Computed values

r²SCAN gives a freestanding (001) thin film (t = 0.71 nm) of intermetallic Os2Al3 (space group I4/mmm) (5 atomic planes, Al termination top and bottom, bulk-truncated d12(Al–Os) = 1.26 Å, 300 K, I ∥ [110]) (remark: not checked against measurements) a ballistic conductance per width of 4.30 G₀/nm, a ballistic conductance per cross-sectional area of 0.471 ×10¹⁵ S/m², a ratio to the bulk's ballistic conductance per area of 0.844 and a ratio to the bulk's conductivity (at the same constant relaxation time) of 0.978. r²SCAN gives a freestanding (01-12) thin film (t = 0.42 nm) of intermetallic Pt2Al3 (space group P-3m1) (6-monolayer film, J ∥ [01-1-1], 300 K) (remark: not checked against measurements) a ballistic conductance per width of 2.63 G₀/nm, a ballistic conductance per cross-sectional area of 0.482 ×10¹⁵ S/m², a ratio to the bulk's ballistic conductance per area of 1.09 and a ratio to the bulk's conductivity (at the same constant relaxation time) of 0.602. PBEsol + non-self-consistent spin-orbit coupling on rescaled r2SCAN geometries predicts that a freestanding (11-20) thin film (t = 0.21 nm) of intermetallic Pd2Al3 (space group P-3m1) (1-atomic-layer slab, [0001] transport direction, 300 K) (remark: not checked against measurements) has a ballistic conductance per width (Fermi level shifted by -0.2 eV) of 2.96 G₀/nm, a ballistic conductance per width (Fermi level shifted by -0.1 eV) of 3.19 G₀/nm, a ballistic conductance per width (Fermi level shifted by +0.1 eV) of 3.48 G₀/nm and a ballistic conductance per width (Fermi level shifted by +0.2 eV) of 3.55 G₀/nm. r²SCAN predicts that a free-standing 1.11 nm thick (001) film of NiSi (space group Pnma) (16 atomic layers, both faces Si-terminated and cut 0.59 Å above the next Ni layer, with 5.9 F atoms/nm² adsorbed in an ordered layer on the top face, 300 K, current along [010]) (remark: not checked against measurements) has a ballistic conductance per width of 8.28 G₀/nm, a ballistic conductance per cross-sectional area of 0.576 ×10¹⁵ S/m², a ratio to the bulk's ballistic conductance per area of 1.02, a ratio to the bulk's conductivity (at the same constant relaxation time) of 0.824 and a ratio to the clean film's ballistic conductance (along the same crystal direction) of 1.08.